DFT-PBEsol run on CaHgI2 (R-3m), (11-20) surface, 6.6 Å film finished: computed band gap = 3.0 eV
N12 run on Au7CdAg2 (No. 12) finished: computed band gap = 0.0 eV
HSE12 run on GaBiO4 (Cmmm), (010) surface, 10.1 Å film finished: computed band gap = 1.7 eV
hybrid DFT (HSE06) run on (010)-oriented CaPtGa2 surface (No. 63), 15.1 Å thick film finished: computed band gap = 0.0 eV
r2SCAN+rVV10 run on (100)-oriented V-phase Sc2AlSi2 surface, 19.6 Å thick film finished: computed band gap = 0.0 eV
hybrid DFT (HSE06) run on Ni5Si (Cmmm), (010) surface, 20.4 Å film finished: computed band gap = 0.0 eV
rev-vdW-DF2 run on WMo2STeSe4 (No. 8) finished: computed band gap = 0.8 eV
HISS run on (010)-oriented AgOF surface (No. 12), 4.8 Å thick film (remark: doubtful: the cells may be in different spin or electronic states, so their differences needn't come from the stated change) finished: computed band gap = 1.0 eV
HSEsol run on (11-20)-oriented MgHgZn2S4 surface (No. 160), 5.9 Å thick film finished: computed band gap = 3.1 eV
DFT-PBEsol run on Hf4SeS (No. 38) finished: computed band gap = 0.0 eV
hybrid DFT (HSE06) run on (10-10)-oriented Mg6RhBi2 surface (No. 189), 21.1 Å thick film finished: computed band gap = 0.0 eV
hybrid DFT (HSE06) run on baryte (BaSO4) finished: computed band gap = 8.1 eV
OFR2 run on (10-10)-oriented Mg3Y3AgZn2 surface (No. 189), 6.5 Å thick film finished: computed band gap = 0.0 eV
DFT (r2SCAN) run on (110)-oriented W2IrRh surface (No. 123), 5.8 Å thick film finished: computed band gap = 0.0 eV
HSEsol run on (100)-oriented Zr3Ta2C5 surface (No. 12), 9.3 Å thick film finished: computed band gap = 0.0 eV
hybrid DFT (HSE06) run on (100)-oriented Rb4IrO4 surface (No. 87), 16.3 Å thick film (remark: not the ground state) finished: computed band gap = 1.1 eV